Computed values

compound	system	theory	remark	result
monoclinic HfO2(001) film on an amorphous SiO2 substrate	O atom (bonded to 1 Si at 1.59 Å and 1 Hf at 1.99 Å with an angle of 141°; 4.6 Å from the defect's centre; 1.3 Å into the amorphous SiO2 from the interface) at an O vacancy (charge -1; spin moment 1 μB; 0.6 Å into the amorphous SiO2 from the interface) in a stack	PBEsol ΔSCF on HSE06 geometries	atoms' shifts narrowly missed their lab check; one small model of the interface; includes this model's interface dipole	frozen-orbital (initial-state) contribution to the O 1s BE shift relative to the mean line of the defect-free monoclinic HfO2 interior -1.15 eV; final-state relaxation contribution to the O 1s BE shift relative to the average for atoms inside pristine monoclinic HfO2 0.82 eV
amorphous InGaZnO4 with an amorphous Al2O3 overlayer	O atom (bonded to 1 H at 0.99 Å, 1 Ga at 1.91 Å and 1 Zn at 1.98 Å; bonded to the added H; 1.5 Å into the amorphous InGaZnO4 from the interface) at Fe on Ga's site with added H (charge +1; spin moment 5 μB; 1.6 Å into the amorphous InGaZnO4 from the interface) in a stack	PBEsol ΔSCF on HSE06 geometries	atoms' shifts narrowly missed their lab check; one small model of the interface	contribution of initial-state effects to the oxygen 1s XPS shift compared with the same atom without the defect 1.64 eV; final-state relaxation contribution to the O 1s BE shift vs. the same atom with no defect 0.58 eV
α-cristobalite SiO2(101) with 4.9 Q³ silanols/nm²	surface O atom (bonded to Si, and to Sb of the adsorbate; 0.4 Å below the adsorbate-free surface's top heavy atom) beside the adsorbed product of the step O-SbI2* + H2O → O-SbI(OH)* + HI (earlier: SbI3 binds at O-H and loses I as HI), adsorbate coverage of 0.61 per nm²	r2SCAN ΔSCF on r2SCAN+rVV10 geometries	its lab check passed, but had no case like this; the product may have lower forms	initial-state component of the O 1s binding energy shift with respect to the substrate line 0.11 eV